Computed values

Tl3AgMn2Cl9 [P-3m1] by r²SCAN+U+rVV10 => mean Bader basin volume (Tl) 31.1 Å³, mean Bader basin volume (Ag) 16.1 Å³, mean Bader basin volume (Mn) 10.2 Å³, mean Bader basin volume (Cl) 27.1 Å³
SrFeB [P4/nmm] by r²SCAN+rVV10 => mean interband ε2 from 800 to 2500 nm 18
BaAg2Nb2O7 [Imm2] by r2SCAN meta-GGA => electron density of states mass 0.80 m_e, effective density of conduction states at 300 K 1.8e+19 per cm³, distance to the next conduction band 0.35 eV, hole mass 2.6 m_e, hole density of states mass 2.9 m_e, effective density of valence states at 300 K 1.2e+20 per cm³
BaPd4Sn12 [Im-3], Sn-119 Moessbauer spectrometry by r2SCAN meta-GGA => isomer shift against CaSnO3 or SnO2 (Sn) 2.27 mm/s, quadrupole splitting (Sn) -0.90 mm/s, field gradient Vzz (Sn) 10.8 ×10²¹ V/m², field gradient's asymmetry (Sn) 0.26
Ti4NbRu5 [P4/mmm] by r2SCAN meta-GGA => electrons per atom (filled shells, Ti 3d) 2.7, band centre from the Fermi level (filled shells, Ti 3d) -2.92 eV, electrons per atom (filled shells, Nb 4d) 4.1, band centre from the Fermi level (filled shells, Nb 4d) -3.42 eV, electrons per atom (filled shells, Ru 4d) 7.4, band centre from the Fermi level (filled shells, Ru 4d) -3.27 eV
MgSc2HfN4 [P2/m] by r2SCAN meta-GGA => cohesive energy with spin-orbit coupling 6.26 eV/atom
Zr5NbRu4 [P4/mmm] by r2SCAN meta-GGA => nearest neighbours (Zr–Ru) 2.81 Å, nearest neighbours (Zr–Nb) 2.98 Å
GdCm(PO4)2 [I-4m2] by r²SCAN shifted to the HSE06 gap => refractive index at long wavelengths 1.71, electronic permittivity 2.92, refractive index at 589 nm 1.72, birefringence at long wavelengths 0.062, birefringence at 589 nm 0.064, Abbe number 90
KFeB4O6F3 [P21/c] by r²SCAN+U => mean spins with what they induce (Fe) 4 μB
In2Ta3Cl9 [C2/m] by r²SCAN+rVV10 => elastic constant (C46) -0.8 GPa
YNi3Ga2 [P6/mmm] by r2SCAN meta-GGA => mean Bader basin volume (Y) 15.1 Å³, mean Bader basin volume (Ni) 14.9 Å³, mean Bader basin volume (Ga) 13.9 Å³
Sr8PtN4 [R-3m] by r²SCAN+rVV10 => mean Bader charge (Sr) 1.22 e, mean Bader charge (Pt) -1.91 e, mean Bader charge (N) -1.97 e